{"compound": "EuCa6", "space_group": "R-3", "method": "HSE06", "remark": "doubtful: the average over energy may be far from the value at the Fermi level itself, and can even change the other way", "density of states within about 0.2 eV of the Fermi energy [states/eV per atom]": 1.000}
{"compound": "Mn-Co-Pb compound MnCo2Pb", "space_group": "Fm-3m, #225", "system": "uniaxial strain ε = -1.5% along [001]", "method": "PBEsol+SOC", "density of states within about 0.2 eV of the Fermi energy [states/eV per atom]": 0.364, "largest on-site spin moment [Bohr magnetons]": 3.222, "largest orbital moment magnitude on any atom [Bohr magnetons]": 0.044}
{"compound": "Sc5RhAu4", "space_group": "P4/mmm", "method": "PBEsol", "density of states within about 0.2 eV of the Fermi energy [states/eV per atom]": 0.743}
{"compound": "Zr-Cr-Ag compound Zr2CrAg", "space_group": "P4/mmm, #123", "system": "-1% equibiaxial strain in (001)", "method": "PBEsol", "density of states within about 0.2 eV of the Fermi energy [states/eV per atom]": 1.000, "average band velocity magnitude at EF [10⁵ m/s]": 3.080, "strain energy per atom [meV/atom]": 1.468, "avg. in-plane stress (+ = tension) [GPa]": -1.271}
{"compound": "W-Ru-Ag compound W4Ru5Ag", "space_group": "C2/m, #12", "method": "HSE06", "density of states within about 0.2 eV of the Fermi energy [states/eV per atom]": 0.413}
{"compound": "PdFe8Pt", "space_group": "Cmmm", "method": "PBEsol", "density of states within about 0.2 eV of the Fermi energy [states/eV per atom]": 0.918, "spin polarization near the Fermi level [%]": -4.98, "largest on-site spin moment [Bohr magnetons]": 2.640}
{"compound": "GdCuGe (gadolinium copper germanide)", "space_group": "P6_3/mmc, #194", "method": "r2SCAN", "density of states within about 0.2 eV of the Fermi energy [states/eV per atom]": 0.286, "spin polarization near the Fermi level [%]": 67.19, "largest on-site spin moment [Bohr magnetons]": 6.817}
{"compound": "Ti5Al2C3 MAX phase", "system": "-2% equibiaxial strain in (11-20)", "method": "HSE12", "density of states within about 0.2 eV of the Fermi energy [states/eV per atom]": 0.205}